DFT results

rock-salt InN (Fm-3m) by PW91 -> ΔEf 0.30 eV/atom [measured: InN (P63mc): formation enthalpy -4.2 kcal/mol (298 K)]